First-principles data

Compound, Space group, System, Method, Remark, Result
α-quartz SiO2, P3221, "vacancy of Si next to interstitial H, charge +1, spin 1, about C1 symmetry", hybrid DFT (HSE06), -, total hydrogen spin population 0.00 electrons; total oxygen spin population 2.00 electrons; total silicon spin population 0.00 electrons
orthorhombic Si2N2O, "Cmc2_1, no. 36", "O_{N}-H_{i} pair, charge +1, spin 1/2, about C1 symmetry", r2SCAN on HSE06 geometries, this charge is never the stable one, total hydrogen spin population 0.83 electrons; total nitrogen spin population 0.10 electrons; total oxygen spin population 0.07 electrons; total silicon spin population 0.00 electrons